Computed values

dissociation of [NiF₃(H₂O)₃]⁻ into [NiF₃(OH)(H₂O)₂]²⁻ and H⁺ in water by PBE0-D3(BJ)/SMD//B3LYP-D4 with 12 explicit outer waters (remark: the same calculation in ωB97M-V/SMD missed its lab check; the method's mean absolute error on like measurements is 2.2 log units; a species may have a lower form) → dissociation constant (pKa, 25 °C) 11.3
Al + PH₃ dissociation channel of the isolated Al(PH₃) molecule by CCSD(T)//ωB97X-D3(BJ) (remark: not checked against measurements) → bond dissociation energy at 0 K 0.26 eV
reaction BN(C(CH3)(NCH(CH3)2))(CH(CH3)2)* → iPr-amd* + B* on Co(0001), iPr-amd: N,N'-diisopropylacetamidinate by harmonic transition-state theory on r²SCAN+rVV10//rev-vdW-DF2 (remark: the same calculation in rev-vdW-DF2 missed its lab check on barriers) → log10 of the forward rate constant in s⁻¹ at 200 °C -6.8, log10 of the forward rate constant in s⁻¹ at 300 °C -3.4, log10 of the forward rate constant in s⁻¹ at 400 °C -1.0, log10(k_rev/s⁻¹) at 300 °C, per site at unit coverages 8.7
CH3C(CH)OH adsorbed on Ru(10-11) by optB88-vdW//rev-vdW-DF2 (remark: the same calculation in rev-vdW-DF2 missed its lab check) → formation energy taking CH₄(g), H₂O(g) and H₂(g) as reference states 1.91 eV
an isolated pair of neutral S and Pd atoms, lowest electronic state found, spin-unrestricted by scalar-relativistic r²SCAN → total spin squared ⟨S²⟩ at an interatomic distance of 2 Å 2.01
ligand exchange between [WOF₅(OH)]²⁻ and HF in water (yielding [WOF₆]²⁻ + H₂O) by ωB97M-V/SMD//B3LYP-D4 with 12 explicit outer waters (remark: not checked against measurements, and ωB97M-V/SMD's mean absolute error on binding constants is 1.8 log units) → base-10 logarithm of the equilibrium constant at 25 °C 3.6, ΔG°_rxn(25 °C) -20.3 kJ mol⁻¹
hexagonal BN, nitrogen–boron divacancy (VN–VB), at the measured lattice, charge -1, spin 1/2, about C2v symmetry, nucleus: N with 2 B at 1.39 to 1.40 Å, with the most spin, mean of 2 alike by DD-PBE0 on HSE06 geometries (remark: the sign means little, as η is near 1) → quadrupolar coupling constant CQ for nitrogen-14 -0.86 MHz
MoN (Pnma), Ag migration by the interstitial mechanism, axes b < c < a by r2SCAN (remark: not checked against measurements; the perfect host can distort, which makes this less sure) → Em along [010] 2.55 eV, migration barrier within the (001) plane 2.90 eV, migration barrier in all three dimensions 2.95 eV, solution energy at the highest saddle point, relative to bulk Ag 12.62 eV, E_int − E_min, with E_int for the true interstitial and E_min for the lowest-energy form, on a host site 1.79 eV, Em for the direct interstitial mechanism, solute never residing on a host site 1.11 eV
the reaction CH2NH* → CHNH* + H* on Ir(111) by rev-vdW-DF2 (remark: the saddle has no imaginary mode on a rigid slab) → breaking C-H bond distance at the TS 1.30 angstrom, total net Bader charge of the adsorbed species in the TS geometry -0.23 e, zero-point energy correction to the forward activation energy -0.15 eV
Ti substituting for Al at the Σ5 (310)[001] symmetric tilt grain boundary in L12 Al3Sc, 0.95 solute atoms per nm² by r2SCAN (remark: not checked against measurements) → segregation energy at the most favorable site relative to the corresponding bulk Al₃Sc site, negative if segregating -1.29 eV
Si(100)(2×1) saturated with one NH₂/H pair per dimer (all NH₂ on one side of the row), reaction aniline → NHPh* + H* (by N-H scission, opening one of the surface's Si-Si bonds), 1.18 nm² cell by ωB97M-V//r²SCAN+rVV10 (remark: r2SCAN+rVV10 missed its lab check on barriers; the saddle covers only part of the step) → Ea from the adsorbed state 1.22 eV, TS energy relative to separated reactants 0.54 eV
a free-standing (100) film of 8 cation layers cut from tetragonal (P42/nmc) ZrO2, indexed on a 3.6 × 3.6 × 5.2 Å cell, with 1 × (O replaced by 2 F) on each face per 37 Å² cell by r²SCAN on r²SCAN+rVV10 geometries (remark: not checked against measurements) → energy of the parent bulk crystal relative to the bulk monoclinic (P21/c) phase 79.8 meV per cation
non-crystalline InGaZnO₄, Zn atom (bonded to 5 O; 2.62 Å from the defect) at interstitial H (charge -1; as a hydroxyl; nearest metals Zn at 2.6 Å, Zn at 2.7 Å, In at 2.7 Å, Ga at 3.1 Å and Ga at 3.3 Å) by LAK on r²SCAN geometries (remark: such values missed their lab check; a learned potential made the glass; metals trap two of the electrons, and in HSE06 such forms are almost never as stable as charge +1; includes a lasting rearrangement of the glass) → nuclear quadrupole coupling constant C_Q of ⁶⁷Zn 19.8 MHz
amorphous In-Ga-Zn oxide (In:Ga:Zn = 1:3:2), O atom (bonded to 2 Ga and 1 Zn; 2.61 Å from the defect) at interstitial H (charge -1; as a hydroxyl; nearest metals Zn at 2.6 Å, In at 2.6 Å, In at 2.7 Å, Ga at 3.0 Å and Ga at 3.1 Å) by r2SCAN (remark: such values missed their lab check; a learned potential made the glass; metals trap two of the electrons, and in HSE06 such forms are almost never as stable as charge +1) → ¹⁷O quadrupolar coupling constant C_Q 5.23 MHz, η (EFG) 0.08
reaction Ru(acac)(CO)2* → Ru(acac)(CO)* + CO* on Ru/Si-terminated CsCl-type RuSi(110), acac: acetylacetonate by RPBE//rev-vdW-DF2 (remark: this method puts whole depositions too far uphill) → energy of reaction with all species adsorbed separately -0.25 eV
Pt2 Si1 (I4/mmm), 0.2 at.% excess Pt by PBEsol + transition-state theory with r²SCAN vibrations (remark: the same calculation in r2SCAN missed its lab check on diffusion in compounds; a lower path may exist) → activation energy for net-transport (non-tracer) diffusion of Pt in the basal plane at 300 °C 2.88 eV, log10[D_Pt (cm² s⁻¹)] for net mass transport, not tracer diffusion, at 100 °C, ⊥ c -37.9, log10[D_Pt (cm² s⁻¹)] for net mass transport, not tracer diffusion, at 300 °C, ⊥ c -24.3, log10[D_Pt (cm² s⁻¹)] for net mass transport, not tracer diffusion, at 400 °C, ⊥ c -20.5
gaseous WCl5(AsH3)⁻, triplet, anion of: (arsine)pentachlorotungsten by ωB97M-V//ωB97X-D3(BJ) (remark: the singlet is spin-contaminated, so the true gap is probably about twice this) → electronic energy of the singlet state with respect to the triplet state 0.32 eV
NH₂ at bare θ-TaN(0001) with Ta termination, coverage 1.12 per nm², intact by rev-vdW-DF2 (remark: the surface is metastable, as it has a lower form; at best metastable, as a reacted form is lower in r2SCAN+rVV10) → d_min(N_ads-Ta_surf) 2.17 angstrom
an extra Mg atom in amorphous AlN, charge 0, mean over cells' lowest sites by r2SCAN (remark: this method missed its lab check; a learned potential made the glass) → distance from Mg to its nearest neighbor 2.03 angstrom
bare rutile TiO2(110), ordered monolayer of the thiol C8H18S (R-SH → RS* + H*, R = octyl, H* on a surface anion), 3.49 molecules per nm², 2 per cell by r²SCAN+rVV10 on rev-vdW-DF2 geometries (remark: not checked against measurements; sensitive to the slab's thickness; protons moved, so the layer isn't quite the equation's product) → average reaction energy per adsorbate (uncoated surface and gas as reference, negative = favourable) -1.54 eV
isolated chromium atom on a free-standing hexagonal BN monolayer with a single nitrogen vacancy, where it lands from above by r²SCAN+rVV10 → net atomic charge of Cr from Bader analysis 0.52 e, Hirshfeld magnetic moment of Cr 2.78 μB, total magnetization 3 μB, shortest chromium–boron distance 2.03 angstrom
SrPdSn3 (I4mm), r2SCAN structure by PBEsol + Boltzmann transport with a constant mean free path (remark: the same calculation in r2SCAN missed its lab check) → Hall carrier density at 295 K from the absolute value of the average Hall coefficient 11.2 ×10²² cm⁻³, Hall mobility per nm of mean free path at 295 K 0.302 cm2/V·s
wurtzite CoO(0001) with 5.7 bridging OH per nm² (a model of cobalt's native oxide), reaction pyridine → C5H4N* + H* (by C-H scission), 1.40 nm² cell, gas at 10 Pa by transition-state theory on optB88-vdW//r²SCAN+rVV10 (remark: r2SCAN+rVV10 missed its lab check on sticking probabilities; a lower path may exist; includes a rearrangement of the surface; other bonds change too; this method nearly closes the oxide's gap) → activation energy of the reaction from the adsorbed state, from the local Arrhenius slope at 250 °C 0.84 eV, base-10 logarithm of the unimolecular rate constant from the adsorbed state in s⁻¹ at 250 °C 4.8, log10(r_fwd / s⁻¹) per site at 250 °C, reverse reaction neglected 2.9
gas-phase dissociation SiCpF2⁺ (rearranged) → SiF2 + Cp⁺ by ωB97M-V//ωB97X-D3(BJ) (remark: not checked against measurements) → ΔE of dissociation at 0 K 2.59 eV
isolated neutral Na–Sc atom pair, lowest electronic state found, classical scattering by the repulsive part of the potential, by centre-of-mass energy by scalar-relativistic r²SCAN (remark: not checked against measurements) → momentum-transfer cross section at 100 eV 2.91 Å², momentum-transfer cross section at 300 eV 1.49 Å², momentum-transfer cross section at 1000 eV 0.689 Å², momentum-transfer cross section at 3000 eV 0.292 Å²
tin-doped tetragonal ZrO₂ (P42/nmc) with 6.25% of cation sites taken by Sn and 3.12% of O sites empty without charge compensation, stress-free, one quasi-random Zr30Sn2O62 cell by r2SCAN (remark: not checked against measurements) → shortest pseudocubic lattice parameter 5.100 angstrom, median of the three pseudocubic lattice parameters 5.101 angstrom, largest of the three pseudocubic cell lengths 5.233 angstrom
Mo(NH₂)(CO)₂* → Mo(CO)₂* + NH₂* on the Mo/N-terminated β-Mo₂N(001) surface by harmonic transition-state theory on RPBE//rev-vdW-DF2 (remark: the surface itself rearranges) → log10 of the forward rate constant in s⁻¹ at 200 °C -5.3, log10 of the forward rate constant in s⁻¹ at 300 °C -2.1, log10 of the forward rate constant in s⁻¹ at 400 °C 0.1, log10(k_rev/s⁻¹) at 300 °C, per site at unit coverages 2.7
the aqueous conversion of [Sb(C4H4O6)(OH)(H2O)] (seesaw, singlet, ligand bound by 1 alcohol O and 1 carboxyl O, protonated at alcohol O and carboxyl O) to [Sb(C4H3O6)(H2O)] (seesaw, singlet, ligand bound by 2 alcohol O and 1 carboxyl O, protonated at carboxyl O), balanced by liquid water; ligand, in any protonation state: L-tartrate by ωB97M-V/SMD//B3LYP-D4 with no outer waters (remark: not checked against measurements) → standard free energy change ΔG° at 25 °C 7.8 kJ mol⁻¹
amorphous SiO₂ with 4.1 OH/nm², reaction [C4H12NSi]* + Ru(chd)(CO)3 → [C4H12NSi]Ru(chd)(CO)2* + CO (Ru(chd)(CO)3 = tricarbonyl(1,3-cyclohexadiene)ruthenium) at a full inhibitor layer of bis(dimethylamino)dimethylsilane (bound by SiMe2(NMe2)2 + H* → SiC4H12N* + C2H7N; 2.1 per nm²), less one molecule per cell,, 1.45 nm² cell by r²SCAN+rVV10 (remark: an unconfirmed saddle; one patch of a glass that a learned potential made; the reference layer relaxed to a lower form; the slab has a lower form) → d(Ru–N) of the reacting pair at the TS 3.09 angstrom, d(Ru–C) of the reacting pair at the TS 2.90 angstrom
isolated neutral Ar–Sn atom pair, lowest electronic state found, head-on collision, by centre-of-mass energy by scalar-relativistic PBE0 (remark: not checked against measurements) → r_min(E = 1000 eV) 0.592 angstrom, r_min(E = 3000 eV) 0.3991 angstrom
clean TiN(100) surface, ordered monolayer of the amine C12H27N (R-NH2 → RNH2*, R = dodecyl), 3.74 molecules per nm², 1 per cell by r²SCAN+rVV10 on rev-vdW-DF2 geometries (remark: not checked against measurements) → average reaction energy per adsorbate (uncoated surface and gas as reference, negative = favourable) -1.93 eV, bare-surface work function Φ0 2.80 eV
silicon-substituted P21/c ZrO₂ (6.25% of cation sites) with the dopants filling adjacent cation planes in turn, the planes stacked along the polar phase's b axis, stress-free, Zr30Si2O64 cell by r²SCAN+rVV10 (remark: the monoclinic phase is strongly distorted) → beta angle of the monoclinic unit cell 99.0 °, volume/cation 34.78 Å3